[transition-state theory on r²SCAN+rVV10] organosilicate glass (SiCOH) with two methyl groups to three Si (modelled as Si27C18O45H54), one H2O molecule (remark: not checked against measurements; the glass is a bond-switching model; uncertain by an order of magnitude or more; a real film may be far more permeable; in some cells a lower path may be missing, or the top is approximate, as no saddle converged): log10 of the permeability in mol/(m s Pa) (dilute gas, 200 °C, median over 5 cells) = -13.8, log10 of the permeability in mol/(m s Pa) (dilute gas, 400 °C, median over 5 cells) = -14.0
[transition-state theory on r²SCAN on r²SCAN+rVV10 geometries] amorphous phase of SiO2, one CH4 molecule (remark: not checked against measurements; a learned potential made the glass; uncertain by an order of magnitude or more; a real film may be far more permeable): log10 of the permeability in mol/(m s Pa) (dilute gas, 25 °C, median over 5 cells) = -46.8, log10 of the permeability in mol/(m s Pa) (dilute gas, 200 °C, median over 5 cells) = -35.1, log10 of the permeability in mol/(m s Pa) (dilute gas, 400 °C, median over 5 cells) = -29.2, log10 of the permeability in mol/(m s Pa) (dilute gas, 900 °C, median over 5 cells) = -23.0
[transition-state theory on r²SCAN on r²SCAN+rVV10 geometries] amorphous phase of Si4O5N2, one NH3 molecule (remark: not checked against measurements; a learned potential made the glass; uncertain by an order of magnitude or more; a real film may be far more permeable; in some cells a lower path may be missing, or one of the path's saddles is unconfirmed, so the barrier may be too low): log10 of the permeability in mol/(m s Pa) (dilute gas, 200 °C, median over 5 cells) = -29.9, log10 of the permeability in mol/(m s Pa) (dilute gas, 400 °C, median over 5 cells) = -25.7, log10 of the permeability in mol/(m s Pa) (dilute gas, 900 °C, median over 5 cells) = -21.3
[transition-state theory on r²SCAN+rVV10] amorphous carbon hydrogenated to 36 at.% H (model composition C96H54), one Ne atom (remark: not checked against measurements; the glass is a bond-switching model; uncertain by an order of magnitude or more; a real film may be far more permeable): log10 of the permeability in mol/(m s Pa) (dilute gas, 25 °C, median over 5 cells) = -26.9, log10 of the permeability in mol/(m s Pa) (dilute gas, 200 °C, median over 5 cells) = -21.9, log10 of the permeability in mol/(m s Pa) (dilute gas, 400 °C, median over 5 cells) = -19.4